Simulation summary

We ran HSE06 on r2SCAN geometries on an O atom (bonded to 1 In, 1 Ga and 1 Zn; 3.03 Å from the defect) at an O vacancy holding one H (charge +1; as H on metal; the missing O was bonded to 1 In and 3 Zn; nearest metals Zn at 1.9 Å, Zn at 2.0 Å, In at 2.0 Å, Zn at 2.8 Å and Zn at 3.3 Å) in InGaZnO4 in the amorphous state (remark: such values missed their lab check; a learned potential made the glass; includes a lasting rearrangement of the glass) and found that its quadrupole coupling C_Q of ¹⁷O is 4.47 MHz.